r²SCAN gives the (110) surface plane of Y3Rh2Sn (P4/mmm, #123) (9.5 Å thin film) an average nearest-neighbor distance ⟨d_NN⟩ of 2.909 Å, a geometric slab thickness excluding atomic radii of 7.543 Å and a shortest interatomic distance d_min of 2.709 Å.
HISS gives barium incorporated on the strontium sublattice in Sr2MgPd3Ge4 (C222, #21) (on 1 of 6 sublattice sites) a density of states within about 0.4 eV of the Fermi energy of 0.373 states/eV per atom.
HSE predicts that the (010) surface plane of BeCdHgTe3 (Cm, #8) (8.7 Å thin film) has an electron affinity of 3.47 eV.
GGA-PBEsol gives ordered Ta0.5Nb0.5Ru (P4/mmm, #123) a volume of 15.4 Å^3/atom.
PET-OMat-S (machine-learned potential) gives the (110) surface plane of Ta5Mo (P4/mmm, #123) (9.2 Å thin film) a surface energy per unit area of 2.32 J/m^2.
HISS predicts that YPt2GaGe (P4/nmm, #129) has a density of states within about 0.2 eV of the Fermi energy of 0.412 states/eV per atom.
HSE predicts that the (100) surface plane of YB (Cmcm, #63) (3.5 Å thin film) has a calculated bandgap energy of 0.00 eV.
AM05 predicts that a neutral Si-on-Au antisite in Pd2AuSi4 (R-3m) (28-atom cell, from the pure elements) (remark: doubtful: it includes the strain energy of another functional's geometry) has an E_f of 0.66 eV.
r2SCAN+rVV10 gives CaNi3Si2 (P6/mmm, #191) a density of states within about 0.4 eV of the Fermi energy of 0.532 states/eV per atom.
r2SCAN+D3(BJ) predicts that a nanosheet of HgTeSe2 (C2/m, #12) (2 monolayers) has a cleaving energy of 0.52 J/m^2.
HSE gives the (100) surface plane of ordered Ga0.2Al0.8N (I-4, #82) (7.0 Å thin film) an ionization potential (IP) of 6.47 eV.
r²SCAN gives the (101) surface plane of BaSr4Ca (P4/mmm, #123) (13.3 Å thin film) a density of states within about 0.2 eV of the Fermi energy of 1.464 states/eV per atom.